Computed values

tetragonal BiSO [I4/mmm, No. 139], neutral vacant Bi site (Va_Bi), 30-atom cell, from the pure elements; DFT (LDA) (remark: doubtful: it includes the strain energy of another functional's geometry); defect formation energy: 4.17 eV
monoclinic InGa5As5Sb [Pm, No. 6], neutral interstitial As (As_i), 24-atom cell, from the pure elements; DFT (PBEsol); defect formation energy: 2.63 eV